Ba2CaPd3Bi4 (P-4m2) / r2SCAN+rVV10 / minimum palladium–bismuth bond distance d_min 2.77 angstrom / minimum calcium–bismuth bond distance d_min 3.04 angstrom / minimum barium–bismuth bond distance d_min 3.67 angstrom